Calculated properties

At the RPBE//rev-vdW-DF2 level, Ru(CO)4 adsorbed on Ru(0001) precovered with 7.9 CO per nm² (1.02 nm² cell) (remark: the same calculation in rev-vdW-DF2 missed its lab check on clean surfaces; a ligand is bound by another atom than usual; an adsorbed state may be short-lived; it may split as it lands) shows a change in adsorption energy relative to the clean surface (positive = weaker binding) of 1.79 eV. According to RPBE, normal Si-O bond near the interface of a-Y2O3 on a-SiO2 (0.7 Å into the amorphous SiO2 from interface 1, total charge 0, reaction: Si-O + H2 → Si-H + H-O) (remark: one path at one site in one model; may include a change elsewhere in the stack; not checked against measurements) has a barrier for the forward reaction of 1.26 eV, an energy of the transition state relative to the final state of 1.29 eV and an EFS − EIS of -0.03 eV. At the ωB97M-V/SMD//B3LYP-D4 with no outer waters level, [CrO3(C2H4O2)](aq) (tetrahedral, singlet, ligand bound by 1 carboxyl O, protonated at carboxyl O; ligand, in any protonation state: acetate) shows a WBI(Cr–O_carboxyl) of 0.41, a min. WBI(Cr=O) of 1.58 and a maximum Cr–O(oxo) Wiberg bond index (WBI) of 1.66. According to DFT-HSE06, S on Si's site in zinc-blende SiGe (F-43m) (an ordered alloy, charge +1, spin 1/2, about Td symmetry, nucleus: Ge with 4 Si at 2.39 to 2.40 Å, 3.93 Å from the atom with the most spin, mean of 12 alike) (remark: the isotropic part lacks core polarization) has an a_iso(⁷³Ge) of -1.88 MHz and an anisotropic ⁷³Ge hyperfine coupling constant b (A∥ = a + 2b) of -0.10 MHz. At the r2SCAN+rVV10//rev-vdW-DF2 level, *CH3CH2I → *C2H5 + *I on Mo(110) predosed with chlorine to 8.9 atoms nm⁻² (A = 1.12 nm²) (remark: the same calculation in rev-vdW-DF2 missed its lab check on clean surfaces' barriers; the barrier may be too high, as the path starts above the reactants' lowest state; the saddle is mainly another motion than the bond's breaking) shows an activation energy from the adsorbed reactant of 1.27 eV and a TS energy vs. gas-phase reactant of 0.90 eV. At the r2SCAN+rVV10 level, the short-circuited Ir/o-Hf0.5Zr0.5O2/Ir heterostructure (polar Pca2_1 phase, all layers (111)-oriented) (6 cation planes thick, ordered alloy, fcc Ir strained to fit the film, abrupt single-domain model, polarization counted from cubic fluorite, polarized from bottom to top, with one O vacancy just above cation plane 1 from the bottom (by its place in the cubic fluorite), on a site that is fourfold in the bulk, one per 45 Å², neutral cell, planes counted from the interface that the polarization points away from) (remark: not checked against measurements) shows a plane-resolved DOS at E = EF in cation plane no. 1 of 0.069 per eV per cation, a plane-resolved DOS at E = EF in cation plane no. 2 of 0.0034 per eV per cation, a plane-resolved DOS at E = EF in cation plane no. 3 of 0.00018 per eV per cation, a plane-resolved DOS at E = EF in cation plane no. 4 of 0.00021 per eV per cation, a plane-resolved DOS at E = EF in cation plane no. 5 of 0.0040 per eV per cation and a plane-resolved DOS at E = EF in cation plane no. 6 of 0.073 per eV per cation. According to rev-vdW-DF2, diffusion of P toward the bulk at the Ni/Si-terminated NiSi(111) surface (axes b < a < c, 1.3 P atoms/nm², from its most stable site up to 2.15 Å deep to that 2.15 to 4.3 Å deep) (remark: not checked against measurements; metastable, as a structure with a displaced host atom lies over 1 eV lower; the saddle leads to a state with a displaced host atom; not the effective barrier, as the route passes a lower minimum that would trap the atom) has an energy of the saddle point relative to the starting site, without zero-point energy of 1.08 eV. According to DFT-r2SCAN, In_W in a-W2C (mean value over the sites sampled) (remark: a learned potential made the glass) has a QTAIM charge of In of 0.50 e, a volume of the Bader basin of In of 15.4 Å^3, an atomic magnetic moment of In of 0 μB and a minimum interatomic distance to In of 2.38 Å. At the HSE06 on r2SCAN geometries level, InAlP2 in the P-4m2 structure with 12.5% Be occupancy of the Al sublattice (1.4×10²¹ cm⁻³) (atomically ordered alloy, neutral dopants on a regular lattice, r2SCAN cell of the dopant-free crystal, SOC off) (remark: not checked against measurements) shows a dopant scattering strength for holes 0.21 eV from the band edge at scattering vector 0.78 Å⁻¹, as rms matrix element times cell volume of 36 eV Å³. According to DFT (LDA), (Al, F) co-substituted perovskite BaZrO3 (1 Al on Zr sites and 1 F on O sites per 8 formula units) (lowest-energy config. found, stress = 0, SG P4, pseudocubic a ≤ b ≤ c, single domain, 0 K, const. strain) (remark: the same calculation in r2SCAN+rVV10 missed its lab check; its symmetry isn't settled) has an average static dielectric constant of 41.5, a static relative permittivity along the a axis of 40.1, a static dielectric tensor component εbb of 40.1 and a static dielectric constant along c of 44.3. At the r2SCAN+rVV10 level, the band of the antisymmetric deformation of CH3 bonded to O (6 modes per cell) at the reacting site before the step O-Hf(OMe)3* + H2S → O-Hf(OMe)2(SH)* + MeOH (earlier: Hf(OMe)4 monomer binds at O-H and loses OMe as MeOH) on α-cristobalite SiO2(101) surface with 4.9 single silanol groups per nm² (simulation cell of 1.6 nm²) (remark: such values missed their lab check in r2SCAN+rVV10) shows a harmonic vibrational frequency of the band's lowest mode of 1485 cm⁻¹ and an ω_harm (highest mode of the band) of 1490 cm⁻¹. At the optB88-vdW on rev-vdW-DF2 geometries level, an ordered monolayer of the amine C12H27N (R-NH2 → RNH2*, R = dodecyl) on pristine Rh(111) (coverage 5.36 molecules nm⁻², 1 per surface cell) (remark: not checked against measurements; noisy by about 0.05 eV) shows a work function Φ of the uncoated substrate of 5.47 eV. At the DFT-r2SCAN level, the complex formed by substitutional aluminum on the lanthanum site and an interstitial hydrogen atom in hexagonal La2O3 (#164) (charge +1, C1 but nearly Cs symmetry, local vibrational mode: the 3rd highest of 7, shared by the defect's Al and H) shows a fraction of the mode's kinetic energy localized on the defect's Al atom of 0.36, a mode kinetic energy fraction on O at 1.79 Å from the defect Al atom (higher value of 2 such neighbors) of 0.23, a fraction of the mode's kinetic energy localized on the defect's H atom of 0.18, a proportion of the vibrational mode's kinetic energy carried by an O neighbour 1.79 Å away from the Al of the defect (lesser share of 2 such neighbours) of 0.11, a fraction of the mode's kinetic energy on one O atom 1.80 Å from the defect Al atom of 0.03 and a vibration angle of the defect's Al atom with respect to the c-axis of 79 °. According to PW6B95-D3(BJ)//ωB97X-D3(BJ), the intermediate complex on the reactant side of the transition state for the gas-phase insertion CoCl2 + SiCl2 → Co(SiCl3)Cl (quartet PES) (remark: not checked against measurements) has an enthalpy change from the free reactants at 298 K of -132.1 kJ/mol. According to harmonic transition-state theory on RPBE//rev-vdW-DF2, the bond-breaking step (CH3)2NNH2* → CH3N(CH2)NH2* + hydrogen adatom on iridium (111) with a preadsorbed PF3 density of 2.9 nm⁻² (A = 1.03 nm²) (remark: any barrier to entering the layer is left out; may be too fast, as any rise to the separated fragments isn't counted) has a log10 of the probability of reaction per impinging gas molecule at 300 °C, provided the layer does not block it of -11.5. At the DFT-r2SCAN level, diffusion of the Al self-interstitial along the coincidence interface of RuAl(110) with Ti(0001) (10:18 coincidence cell, rotation angle 5.3°, Ti strained by -2.2% and -4.2%) (remark: this method missed its lab check; an idealized interface; metastable, as the host can rebuild around the defect; a path might leave an antisite behind; may depend on the cell's width) shows a barrier height for diffusive migration along [001] of 2.24 eV and a barrier height for diffusive migration along [1-10] of 2.24 eV.